SrCuZnSi2 (space group I-4m2) / r2SCAN / number of 3d electrons per copper atom in filled states: 9.7 / Cu 3d-band center vs. EF (occupied states): -3.34 eV / number of 3d electrons per zinc atom in filled states: 9.9 / Zn 3d-band center vs. EF (occupied states): -7.76 eV / number of 3p electrons per silicon atom in filled states: 3.7 / Si 3p-band center vs. EF (occupied states): -2.99 eV
PtS2 (space group P63mc, hexagonal) / r²SCAN+rVV10 / number of 5d electrons per platinum atom in filled states: 8.2 / occupied Pt 5d band center relative to the valence band maximum: -4.09 eV / number of 3p electrons per sulfur atom in filled states: 4.4 / occupied S 3p band center relative to the valence band maximum: -3.47 eV
Ga3InCu4Sr2 (space group P-4m2, tetragonal) / r2SCAN / number of 4s electrons per gallium atom in filled states: 1.5 / Ga 4s-band center vs. EF (occupied states): -6.18 eV / number of 4p electrons per gallium atom in filled states: 2.7 / Ga 4p-band center vs. EF (occupied states): -2.33 eV
Ti2Ta2NbB6 (space group Cmmm) / r2SCAN / number of 2p electrons per boron atom in filled states: 2.5 / B 2p-band center vs. EF (occupied states): -4.57 eV
Ba2SrBi2 (space group Ibam) / r²SCAN+rVV10 / number of 5p electrons per barium atom in filled states: 6.0 / occupied Ba 5p band center relative to the valence band maximum: -13.95 eV / number of 6s electrons per bismuth atom in filled states: 1.8 / occupied Bi 6s band center relative to the valence band maximum: -9.74 eV / number of 6p electrons per bismuth atom in filled states: 4.9 / occupied Bi 6p band center relative to the valence band maximum: -1.19 eV
rock-salt LaSb (space group Fm-3m, cubic) / r²SCAN+rVV10 / number of 5d electrons per lanthanum atom in filled states: 1.9 / number of 4f electrons per lanthanum atom in filled states: 0.2 / La 4f-band center vs. EF (occupied states): -1.14 eV / number of 5s electrons per antimony atom in filled states: 1.5 / Sb 5s-band center vs. EF (occupied states): -8.43 eV / number of 5p electrons per antimony atom in filled states: 3.8
CaTa4O8 (space group Cm) / r2SCAN / number of 5d electrons per tantalum atom in filled states: 2.8 / Ta 5d-band center vs. EF (occupied states): -5.75 eV / number of 2p electrons per oxygen atom in filled states: 4.9 / O 2p-band center vs. EF (occupied states): -6.53 eV
RbVO2(SeO4)·3H2O (space group P21, monoclinic) / r2SCAN / number of 4p electrons per selenium atom in filled states: 1.4 / occupied Se 4p band center relative to the valence band maximum: -5.39 eV / number of 2p electrons per oxygen atom in filled states: 4.9 / occupied O 2p band center relative to the valence band maximum: -2.44 eV
Ca2Rh3ZnAs4 (space group P-4m2) / r2SCAN / number of 4p electrons per arsenic atom in filled states: 3.9 / As 4p-band center vs. EF (occupied states): -4.02 eV
CrF3·3H2O (space group R3m, rhombohedral) / r²SCAN+U+rVV10 / number of 3d electrons per chromium atom in filled states: 3.9 / occupied Cr 3d band center relative to the valence band maximum: -2.06 eV / number of 2p electrons per oxygen atom in filled states: 5.0 / occupied O 2p band center relative to the valence band maximum: -4.55 eV / number of 1s electrons per hydrogen atom in filled states: 0.3 / occupied H 1s band center relative to the valence band maximum: -7.61 eV
Li2Mg2(SO4)3 (space group Pbcn) / r2SCAN / number of 3p electrons per sulfur atom in filled states: 1.2 / occupied S 3p band center relative to the valence band maximum: -6.30 eV / number of 2p electrons per oxygen atom in filled states: 5.0 / occupied O 2p band center relative to the valence band maximum: -2.99 eV
Sc4As3Te (space group P63/mmc, hexagonal) / r2SCAN / number of 5s electrons per tellurium atom in filled states: 1.7 / Te 5s-band center vs. EF (occupied states): -12.41 eV / number of 5p electrons per tellurium atom in filled states: 4.7 / Te 5p-band center vs. EF (occupied states): -4.05 eV
ZnAu6Ge (space group I4/mmm, tetragonal) / r2SCAN / number of 4p electrons per germanium atom in filled states: 2.8 / Ge 4p-band center vs. EF (occupied states): -4.22 eV
Ti8C2N (space group C2/m, monoclinic) / r2SCAN / number of 3d electrons per titanium atom in filled states: 2.8 / Ti 3d-band center vs. EF (occupied states): -1.42 eV / number of 2p electrons per carbon atom in filled states: 3.4 / C 2p-band center vs. EF (occupied states): -3.12 eV / number of 2p electrons per nitrogen atom in filled states: 4.2 / N 2p-band center vs. EF (occupied states): -5.05 eV
ZrCs3OF5 (space group I4mm, tetragonal) / r2SCAN / number of 5p electrons per cesium atom in filled states: 5.9 / occupied Cs 5p band center relative to the valence band maximum: -6.77 eV / number of 4d electrons per zirconium atom in filled states: 1.7 / occupied Zr 4d band center relative to the valence band maximum: -2.87 eV / number of 2p electrons per oxygen atom in filled states: 5.0 / occupied O 2p band center relative to the valence band maximum: -0.27 eV
VHf5Sb2 (space group I4/mcm, tetragonal) / r2SCAN / number of 5d electrons per hafnium atom in filled states: 3.2 / Hf 5d-band center vs. EF (occupied states): -1.86 eV / number of 3d electrons per vanadium atom in filled states: 3.9 / V 3d-band center vs. EF (occupied states): -1.34 eV / number of 5s electrons per antimony atom in filled states: 1.4 / Sb 5s-band center vs. EF (occupied states): -10.52 eV